Crystal; System; Method; Remark; Gallium-69 contact hyperfine constant [MHz]; ⁶⁹Ga anisotropic hyperfine parameter b (A∥ = a + 2b) [MHz]
hexagonal gallium nitride; F_N-V_Ga associate, charge +2, spin 3/2, about Cs symmetry, nucleus: Ga with 4 N at 1.93 to 1.94 Å, 1.94 Å from the atom with the most spin, mean of 2 alike; DD-PBE0 on HSE06 geometries; "a state with opposed spins is lower; the ground state is unsure; the isotropic part lacks core polarization"; -32.0; 1.17